First-principles data

We ran an independent-particle absorption spectrum (r²SCAN, shifted to HSE06's gap) on B₂S₃ (R3̄c, #167) and found that its birefringence at a wavelength of 589 nm is 0.982, its refractive index at 589 nm is 2.52 and its computed offset of the absorption edge above Eg is 0.14 eV.